3-hexyne adsorbed on dried amorphous SiO2, with strained, exposed Si and 1.4 free OH per nm², coverage 0.69 per nm², reacted: 1 of its C on 1 Si, 1 of its C on 1 O, inserted into a surface bond, and in the surface 1 Si-O bond opened / HSE06-D3//r²SCAN+rVV10 (remark: the same calculation in r2SCAN+rVV10 missed its lab check; one small patch, and a learned potential made the glass; the surface is metastable, as it has a lower form; other products may be lower) / reactive adsorption energy from the gas (negative if exothermic) -2.18 eV
F2 on a clean silicon (100) surface, p(2×2) reconstruction with asymmetric (buckled) dimers, coverage 0.85 per nm², reacted: split into 2 × F (on Si), 1 F-F bond opened / ωB97M-V//r²SCAN+rVV10 (remark: the same calculation in r2SCAN+rVV10 missed its lab check) / reactive adsorption energy from the gas (negative if exothermic) -9.85 eV